Computed values

K2GeF6 (space group P-3m1, trigonal), +0.75% axial strain in the [0001] direction; HSE06@PBE; calculated band-gap energy: 8.45 eV
KNaCr2F8 (space group Immm); GGA-PBEsol; V/N: 14.4 Å³/atom